First-principles data

As2 Hg1 K4 (R-3m, no. 166)
functional: r²SCAN
remark: doubtful
direction-averaged hole mass mh (harmonic mean): 2.072 m_e